First-principles data

Crystal & Space group & Functional & DOS at the Fermi level [states/eV per atom] & Average Fermi velocity [10⁵ m/s] \\
\hline
cubic MoSe3 & Pm-3m & DFT (r2SCAN) & 0.782 & 5.748 \\
hexagonal Pd2BiSb & P-6m2 & LAK & 0.454 & 8.864 \\